formula, symmetry, case, functional, remark, result
alpha-aluminum oxide, -, "interstitial W atom, charge +2, spin 1, about S6 symmetry, nucleus: O with 4 Al at 1.86 to 2.00 Å, 3.3 Å from the atom with the most spin, mean of 6 alike", r2SCAN on HSE06 geometries, -, quadrupole coupling eQVzz/h of ¹⁷O 2.22 MHz; net spin on the atom (in its Voronoi cell) 0.002 electrons
ferroelectric orthorhombic hafnia, -, "O–O complex (O_i–O_i), charge -1, spin 1/2, about C1 symmetry, nucleus: O with 3 Hf at 2.04 to 2.17 Å, 2.51 Å from the atom with the most spin", r2SCAN on HSE06 geometries, this charge is never the stable one; the electron may be partly the host's own, quadrupole coupling eQVzz/h of ¹⁷O 1.65 MHz; net spin on the atom (in its Voronoi cell) 0.038 electrons
monoclinic zirconium dioxide, -, "Y–N complex (Y_Zr–N_O), charge -1, spin 1/2, on the O site with 4 Zr at a mean 2.21 Å, about C1 symmetry, nucleus: O with 2 Zr at 2.01 to 2.10 Å and 1 Y at 2.18 Å, 2.68 Å from the atom with the most spin", r2SCAN on HSE06 geometries, this charge is never the stable one, quadrupole coupling eQVzz/h of ¹⁷O -0.89 MHz; net spin on the atom (in its Voronoi cell) 0.030 electrons
HfSiO4 (hafnium silicate), I41/amd, "Fe dopant on a Hf site, charge -1, spin 5/2, about D2d symmetry, nucleus: O with 1 Si at 1.62 Å, 1 Fe at 2.07 Å and 1 Hf at 2.23 Å, 2.07 Å from the atom with the most spin, mean of 4 alike", DFT-HSE06, "the sign means little, as η is near 1", quadrupole coupling eQVzz/h of ¹⁷O 3.26 MHz; field-gradient asymmetry η 0.95